{"compound": "β-Si3N4(0001) with mixed OH/NH termination (6.0 and 6.0 groups per nm², respectively)", "system": "RuO4 adsorbed, in-plane cell area 1.50 nm²", "method": "transition-state theory on optB88-vdW//r2SCAN+rVV10", "remark": "not checked against measurements; the slab has a lower form", "Arrhenius activation energy Ea,des for desorption of the intact molecule, T = 250 °C [eV]": 0.36, "lg(k_des/s⁻¹), molecular desorption, T = 150 °C": 11.1, "lg(k_des/s⁻¹), molecular desorption, T = 250 °C": 11.9, "lg(k_des/s⁻¹), molecular desorption, T = 350 °C": 12.5, "lg(k_des/s⁻¹), molecular desorption, T = 450 °C": 12.8}
{"compound": "amorphous SiO2 film surface with an areal OH density of 4.1/nm²", "system": "H2 adsorbed on a full inhibitor layer of pivalic acid (bound by tBuCOOH + OH* → C5H9O2* + H2O; 2.8 per nm²), in-plane cell area 1.45 nm²", "method": "transition-state theory on ωB97M-V//r2SCAN+rVV10", "remark": "r2SCAN+rVV10 missed its lab check on layers' densities and losses; one patch of a glass that a learned potential made; the slab has a lower form", "Arrhenius activation energy Ea,des for desorption of the intact molecule, T = 250 °C [eV]": 0.04, "lg(k_des/s⁻¹), molecular desorption, T = 150 °C": 12.2, "lg(k_des/s⁻¹), molecular desorption, T = 250 °C": 12.3, "lg(k_des/s⁻¹), molecular desorption, T = 350 °C": 12.4, "lg(k_des/s⁻¹), molecular desorption, T = 450 °C": 12.4}